DFT results

HSE06 on r²SCAN+rVV10 geometries gives a free-standing (111) slab of polar orthorhombic (Pca21) Hf0.5Zr0.5O2 with 3 cation layers (polar c axis, alternating Hf/Zr planes, 1 × (F⁻ added to the positive face, O → F on the negative face) per 45 Å² surface cell) (remark: not checked against measurements) a surface energy per unit area (mean of both faces, relative to the crystal and free HF and H2O at 0 K) of 0.76 J/m², an energy measured from bulk monoclinic (P21/c) and reservoirs of free HF and H2O at 0 K of 426.2 meV per cation, a bulk energy difference ΔE, parent phase minus monoclinic (P21/c) phase of 66.5 meV per cation, a reaction energy per pair of surface charges added to the bare film, consuming HF and releasing H2O (negative = favorable) of -2.675 eV, an electron potential energy in vacuum outside the positive polar surface minus that outside the negative one of 0.43 eV and a ΔIP vs. bare film (bulk VBM reference, mean of both surfaces) of 0.13 eV.
PBEsol on r²SCAN+rVV10 geometries predicts that a free-standing (100) slab of nonpolar orthorhombic (Pbcn) HfO2 with 6 cation layers (Miller indices referred to a 4.9 × 5.7 × 5.2 Å cell, under +3% biaxial strain, clean surfaces) (remark: not checked against measurements) has a surface energy per unit area (mean of both faces, relative to the equally strained crystal) of 1.65 J/m², an energy above the unstrained bulk P21/c phase of 710.2 meV per cation, a parent-crystal energy at the film's strain, referenced to the bulk monoclinic P21/c phase at zero strain of 168.7 meV per cation and an absolute vacuum-level difference between the two surfaces of 0.00 eV.
PBEsol on r²SCAN+rVV10 geometries predicts that an isolated slab with 8 metal-atom layers built from bulk P42/nmc ZrO2 in the (112) orientation (NH3 adsorbed on both surfaces at 3 per 37 Å² each, indexed to lattice parameters 3.6, 3.6 and 5.2 Å) (remark: not checked against measurements; it may have no barrier to the lower form; only metastable) has a surface energy per unit area (mean of both faces, relative to the crystal and free NH3 at 0 K) of 0.30 J/m², a total energy referenced to the bulk monoclinic (P21/c) crystal and isolated NH3 molecules at T = 0 K of 164.1 meV per cation and a mean NH3 uptake energy per molecule, relative to the adsorbate-free film (negative if downhill) of -0.996 eV.
r²SCAN+rVV10 gives free-standing TiO2 in the rutile structure (P42/mnm, (110) slab, thickness = 4 cation layers) (2×1 supercell, 5 H2O adsorbed on each surface per 38 Å² cell) (remark: this method missed its lab check) a surface energy per unit area (mean of both faces, relative to the crystal and free H2O at 0 K) of -0.96 J/m² and a mean H2O uptake energy per molecule, relative to the adsorbate-free film (negative if downhill) of -0.857 eV.